Calculated properties

crystal & space group & system & theory & remark & result \\
\hline
MnSr$_2$S$_2$F$_2$ & P$\bar{4}$m2, no. 115 & Cr atom occupying a Mn lattice site, 1 in 4 & r²SCAN+rVV10 & - & net spin moment of the cell 1 μB; largest spin moment on one atom 4.232 μB \\
TiNa$_2$F$_6$ & P$\bar{3}$1m, no. 162 & neutral Li interstitial, 27-atom cell & r²SCAN & - & net spin moment of the cell 1 μB; largest spin moment on one atom 0.269 μB \\
stannite SnCdCu$_2$Se$_4$ & I$\bar{4}$2m, no. 121 & Mn atom occupying a Cu lattice site, 6.25% Mn & GGA-PBEsol & doubtful: the moment doesn't fit the electron count, so bands are partly filled on this k-mesh & net spin moment of the cell 4.75 μB; largest spin moment on one atom 4.050 μB \\
SnAgBaNaS$_4$ & I$\bar{4}$, no. 82 & neutral Sn monovacancy, 32-atom cell & TASK & - & net spin moment of the cell 3.997 μB; largest spin moment on one atom 0.316 μB \\
Al2Si2O7 & P21/c & neutral Si-on-Al antisite, 44-atom cell & GGA-PBEsol & - & net spin moment of the cell 1 μB; largest spin moment on one atom 0.182 μB \\
TiCuO$_3$ & P$\bar{1}$, no. 2 & neutral Ti monovacancy, 30-atom cell & r²SCAN & - & net spin moment of the cell 0.000 μB; largest spin moment on one atom 0.633 μB \\
GeF2 & P212121 & Bi substituting for Ge, 1 in 8 & BEEF-vdW & - & net spin moment of the cell 1 μB; largest spin moment on one atom 0.462 μB \\
Al$_6$NiRu$_5$ & P4/mmm, no. 123 & Fe atom occupying a Ru lattice site (site 3 of 3), 1 in 20 & MGGAC & doubtful & net spin moment of the cell 3.161 μB \\
CaIrO3-type MgGeO$_3$ & - & In atom occupying a Ge lattice site, 8.33% In & r²SCAN+D3(BJ) & - & net spin moment of the cell 1 μB; largest spin moment on one atom 0.095 μB \\
Mo$_2$TlO$_2$Cl$_7$ & P$\bar{1}$, no. 2 & neutral O monovacancy (site 1 of 2), 24-atom cell & TM & doubtful: the moment doesn't fit the electron count, so bands are partly filled on this k-mesh & net spin moment of the cell 4.924 μB; largest spin moment on one atom 2.277 μB \\
Ba3NiO4 & R-3c & K substituting for Ba, 1 in 12 & r²SCAN & - & net spin moment of the cell 9 μB; largest spin moment on one atom 1.535 μB \\
trirutile VTa$_2$O$_6$ & - & Bi atom occupying a Ta lattice site, 1 in 8 & r²SCAN0 & not the ground state & net spin moment of the cell 10 μB; largest spin moment on one atom 2.384 μB \\